DFT results

Compound; Symmetry; Theory; Result
monoclinic AlH₂P₃O₁₀; No. 14; r2SCAN meta-GGA; "hole effective mass along b 12 m₀; mh* (14° from a*) 32 m₀"
rhombohedral KTl₂NdI₆; No. 146; r²SCAN+rVV10; "hole effective mass in the ab plane 1.2 m₀; mh* along c 2.5 m₀"
orthorhombic FrPdF₅; No. 74; r2SCAN meta-GGA; "hole effective mass along b 5.5 m₀; mh* along c 5.8 m₀"
monoclinic MgAl(HPO₄)(PO₄)·2H₂O; No. 4; r2SCAN meta-GGA; "hole effective mass along b 7.2 m₀; hole effective mass at 2 degrees from the crystallographic a direction 23 m₀"
orthorhombic HoSCl; No. 59; r²SCAN+rVV10; "hole effective mass along b 0.22 m₀; a-axis hole effective mass 1.2 m₀"
monoclinic K₅CmO₅; No. 12; r2SCAN meta-GGA; hole effective mass along b 0.40 m₀
trigonal KSrAsCl₆; No. 149; r²SCAN+rVV10; "hole effective mass in the ab plane 7.9 m₀; mh* along c 2.8 m₀"
trigonal Cs₂LaTa₆O₃Br₁₅; No. 163; r²SCAN+rVV10; "hole effective mass in the ab plane 32 m₀; mh* along c 16 m₀"
C7H11NOS; P-1; r²SCAN+rVV10; "a-axis hole effective mass 2.3 m₀; hole mass mh at 11° off the b-axis 30 m₀"
triclinic C₁₁H₁₂O₂; No. 2; r²SCAN+rVV10; "mh* (9° from c*) 2.5 m₀; effective mass of holes at an angle of 6° to [110] 4.0 m₀; effective mass of holes at an angle of 8° to [11̄0] 9.3 m₀"
monoclinic Ti₂O(PO₄)₂; No. 12; r2SCAN meta-GGA; "hole effective mass along b 1.4 m₀; mh* (12° from a*) 7.0 m₀; hole effective mass at 12 degrees from the crystallographic c direction 11 m₀"
Ag3Sb3O6(PO4)2; P21/c; r2SCAN meta-GGA; "effective mass of holes at an angle of 6° to [101̄] 9.9 m₀; hole effective mass along b 15 m₀; mh* (28° from a*) 16 m₀"